Calculated properties

[r²SCAN] InGaZnO4 quenched into the amorphous state at 270 K ps⁻¹, Ga atom (bonded to 5 O; 3.82 Å from the defect) at interstitial H (charge -1; as H on metal; nearest metals Zn at 1.6 Å, In at 1.8 Å, Zn at 3.0 Å, Ga at 3.2 Å and In at 3.3 Å) (remark: not checked against measurements; a learned potential made the glass; usually not the lowest form at this charge; includes a lasting rearrangement of the glass; without the cell's charged background, about 0.2 eV higher per unit of positive charge; with the core hole its sign may differ): Ga 1s binding energy shift in the initial-state approximation, relative to the Ga mean in the pristine film = -0.37 eV, change in the atom's initial-state Ga 1s binding energy on introducing the defect = 0.10 eV